Computed values

* GaAl2N3 (space group Cc), N on Ga's site, in the growth that favours it most: r²SCAN with HSE06 band edges formation energy with the Fermi level at midgap 9.33 eV
* CdCu2SiSeS3 (space group Cm, no. 8), P_{Si}: r²SCAN with HSE06 band edges ε(+/0) − Ev 1.59 eV, Ec − ε(+/0) 0.49 eV, ε(0/-) − Ev 1.68 eV, Ec − ε(0/-) 0.41 eV
* Ru5TaZr2Si2 (space group P4/mbm, no. 127), Co in dilute solid solution: r2SCAN meta-GGA (remark: it replaces Ru; with a chemical potential of -0.37 eV for the replaced atom) dissolution energy from the elemental solute -0.07 eV
* (001)-oriented LaRbF4 surface (space group Pnma, no. 62), terminated by Rb over F, from the bulk band edges: r2SCAN meta-GGA electron affinity -0.33 eV
* ilmenite-type SnTiO3, F_{O}: r²SCAN+rVV10 with HSE06 band edges number of singly occupied orbitals in the +1 charge state 0.00, number of singly occupied orbitals in the 0 charge state 1
* CaF2 (space group Fm-3m, no. 225), Y_{Ca}–Y_{Ca} center: HSE06 hybrid DFT (remark: the host may rearrange around Y_Ca–Y_Ca(-2); shallow levels aren't counted) minimum stable charge -2 e
* Ba8RhPd5 (space group I-4), neutral Rh vacancy, Rh-rich: r2SCAN meta-GGA E_form 0.11 eV
* (110)-oriented Ga4CaBaO8 surface (space group Imm2, no. 44), terminated by half a plane of Ba over GaO: r2SCAN meta-GGA outward displacement of the outermost Ba atoms relative to the slab centre -0.17 Å
* δ-TaN, dilute Sr_{Ta}: r2SCAN meta-GGA enthalpy of dissolution per solute atom at saturation -0.49 eV, solute-induced volume change 14.8 Å³ per solute atom
* (101)-oriented CrCs2O4 surface (space group Pnma, no. 62), terminated by O over O, from the bulk band edges: HSE06 hybrid DFT electron affinity 2.69 eV
* (100)-oriented B2 CdYb surface, terminated by Cd over Yb: r2SCAN meta-GGA vacuum work function 3.81 eV
* Sn3TeSe8 (space group R-3m, no. 166), Sb_{Te}, defect formation energy minimized over growth conditions: r²SCAN+rVV10 with HSE06 band edges (remark: further charges may be stable) formation energy E_f of the defect with charge +1 for a Fermi level at the top of the valence band -0.09 eV
* Ga2MgSiN4 (space group I-42m, no. 121), Mg_{Ga}: r²SCAN with HSE06 band edges (remark: further charges may be stable) emission linewidth at room temperature for electron capture by the 0 charge state 0.52 eV
* (010)-oriented Ga2MgS4 surface (space group C2/c, no. 15), terminated by Ga2MgS4 over 2 S: r2SCAN meta-GGA E_surf 0.55 J m⁻²
* monoclinic HfO2 (space group P21/c), S on O's site next to interstitial F: PBE0 (remark: S_O–F_i can rearrange into a lower defect; the host may rearrange around F_i(0); F_i can rearrange into a lower defect) binding energy for S_{O}^2+ + F_{i}^0 ⇌ (S_{O}–F_{i})^2+ (positive means attraction) 2.45 eV
* BaCu2S2 (space group Pnma), (001) surface, ending in CuS over Cu, from the bulk band edges: HSE06 hybrid DFT ionization energy 4.81 eV
* La2Ir2O7 (space group Fd-3m), neutral La vacancy, La-rich: r2SCAN meta-GGA E_f (unrelaxed) 9.97 eV, change in total magnetic moment 0.6 μ_B
* PX-phase TiPbO3, Bi_{Pb}, defect formation energy minimized over growth conditions: r²SCAN with HSE06 band edges (remark: further charges may be stable) formation energy with the Fermi level at midgap -0.44 eV
* Ge0.929Zr0.071O2 (space group P42/mnm), random alloy: r2SCAN meta-GGA enthalpy of formation -1.92 eV/atom
* Zn7MgO8 (space group P3m1, no. 156), Cl_{O}, 1b site (1/3, 2/3, 0.88): r²SCAN with HSE06 band edges ε(+/0) − Ev 2.77 eV, Ec − ε(+/0) 0.04 eV
* ZnInGaO4 (space group R3m), Ce on In's site: r²SCAN with HSE06 band edges (remark: further charges may be stable) number of singly occupied orbitals in the +1 charge state 0.00, number of singly occupied orbitals in the 0 charge state 1
* (100)-oriented Sc3As2 surface (space group Pnma, no. 62), terminated by Sc over As and Sc: r2SCAN meta-GGA outward displacement of the outermost Sc atoms relative to the slab centre -0.20 Å
* CdMgTe2 (space group Pmn2_1, no. 31), Ni_{Mg}: r²SCAN+rVV10 with HSE06 band edges ε(+/0) − Ev 0.15 eV, Ec − ε(+/0) 2.20 eV, ε(0/-) − Ev 1.52 eV, Ec − ε(0/-) 0.83 eV
* (10-1)-oriented Ni5O6 surface (space group C2/m, no. 12), terminated by Ni5O6 over Ni5O6, from the bulk band edges: r2SCAN meta-GGA electron affinity 5.04 eV